Q: What does r2SCAN+rVV10 give for C9H4Cl6O4 in P21?
A: The mean electron effective mass is 22.00 m_e.

Q: What does r²SCAN give for Cu2CdGeSe2S2 in C2?
A: The mean electron effective mass is 0.11 m_e.

Q: What does r²SCAN give for Ca2MgPoO6 in P21/c?
A: The mean electron effective mass is 0.79 m_e.

Task: estimate the r2SCAN+rVV10 result for La3YS6 in R-3.
Answer: mean electron effective mass 2.80 m_e

Q: What does r²SCAN give for Y2O2(CN2) in P-3m1?
A: The mean electron effective mass is 0.82 m_e.

Task: estimate the r2SCAN+U result for CoCr(PO4)2 in P21/m.
Answer: mean electron effective mass 15.00 m_e

Task: estimate the r2SCAN+rVV10 result for TlCu2TcCl8 in P-1.
Answer: mean electron effective mass 7.10 m_e

Q: What does r2SCAN+rVV10 give for ZnPaBr6 in C2/m?
A: The mean electron effective mass is 1.90 m_e.

Q: What does r2SCAN+rVV10 give for CdZnGeSe4 in I-4?
A: The mean electron effective mass is 0.17 m_e.

Task: estimate the r²SCAN result for Cu2Pt3O8 in P-1.
Answer: mean electron effective mass 9.20 m_e

Task: estimate the r²SCAN result for ZnMnPa2O8 in C2.
Answer: mean electron effective mass 4.60 m_e

Task: estimate the r2SCAN+rVV10 result for C12H32CaO19 in C2.
Answer: mean electron effective mass 8.30 m_e